First-principles data

Calculations on Ta2MoO6 (P4_2/mnm, No. 136) with HSE06 yield a maximum absolute local magnetic moment on Mo (atomic-sphere integration) of 1.26 μ_B. With r2SCAN+rVV10, we obtain for Sn4AsTeSe2 (P2/m, No. 10) a normalized first moment of the occupied As 4p projected density of states about E_F of -2.79 eV, a 5s orbital population per Te atom (occupied states) of 1.7, a normalized first moment of the occupied Te 5s projected density of states about E_F of -11.69 eV, a 5p orbital population per Te atom (occupied states) of 4.3, a normalized first moment of the occupied Te 5p projected density of states about E_F of -3.33 eV and a 4p orbital population per Se atom (occupied states) of 4.5. With r2SCAN+rVV10, we obtain for Ba3U2VS9 (P-3m1, No. 164) a VB1–VB2 splitting in the spin channel of the VBM of 0.00 eV. Calculations on Ba3InTc2O9 (P6_3/mmc, No. 194) with r2SCAN yield a partial DOS of Ba 5d states at E_F per eV and Ba atom of 0.056, a partial DOS of In 5s states at E_F per eV and In atom of 0.001, a partial DOS of In 5p states at E_F per eV and In atom of 0.021, a partial DOS of Tc 4d states at E_F per eV and Tc atom of 1.68 and a partial DOS of O 2p states at E_F per eV and O atom of 0.28. Calculations on ScTaS4 (P2/m, No. 10) with r2SCAN+rVV10 yield a DOS effective mass m*_DOS (holes) of 2.4 m0, an effective DOS N_v (T = 300 K) of 9.6e+19 cm⁻³ and an E(VB) − E(VB−1) of 0.00 eV. With r2SCAN, we obtain for ScIrSb (Pnma) a L* of 71, an a* (CIELAB colour) of -1, a CIELAB b* of -1 and a chroma C* of 2. Calculations on SrPd4O8 (R-3m) with r2SCAN shifted to the HSE06 gap yield a calculated absorption edge offset above E_g of 0.08 eV, a photon energy at which the direct absorption coefficient reaches 10 μm⁻¹ of 2.67 eV, a linear absorption coefficient (direct transitions, 589 nm) of 0.82 per μm and an ideal solar cell efficiency η (thickness L = 0.5 μm, direct absorption) of 25.9 %. With r2SCAN, we obtain for Ta4NbGeB2 (I4/mcm, No. 140) a partial DOS of Ta 5d states at E_F per eV and Ta atom of 0.43, a partial DOS of Nb 4d states at E_F per eV and Nb atom of 0.23, a partial DOS of Ge 4s states at E_F per eV and Ge atom of 0.010, a partial DOS of Ge 4p states at E_F per eV and Ge atom of 0.044 and a partial DOS of B 2p states at E_F per eV and B atom of 0.070. With r2SCAN, we obtain for Ti2Pd9Sn (P4/mmm, No. 123) a stiffness matrix element C11 of 269 GPa, a stiffness matrix element C12 of 147 GPa, a stiffness matrix element C13 of 144 GPa, a stiffness matrix element C33 of 263 GPa, a stiffness matrix element C44 of 97.5 GPa and a stiffness matrix element C66 of 106 GPa. Calculations on ZnN4H8Te (P2_1, No. 4) with r2SCAN+rVV10 yield an average Bader volume per Zn atom of 14.5 Å^3, an average Bader volume per N atom of 13.4 Å^3, an average Bader volume per H atom of 3.8 Å^3 and an average Bader volume per Te atom of 46.3 Å^3. Calculations on Na10Be4Si4O17 (P-43m, No. 215) with r2SCAN yield an average Bader volume per Na atom of 8.5 Å^3, an average Bader volume per Be atom of 1.3 Å^3, an average Bader volume per Si atom of 2.8 Å^3 and an average Bader volume per O atom of 16.5 Å^3. Calculations on Y3ScTe6 (R-3, No. 148) with r2SCAN+rVV10 yield a m_e* in the ab plane of 2.7 m0 and an electron effective mass along c of 1.4 m0.